Simulation summary

r2SCAN+SOC gives the (010) surface of Ba5SnS6 [C2/m] (19.9 Å film) (remark: doubtful: it includes the strain energy of another functional's geometry) a surface energy of 0.62 J/m2.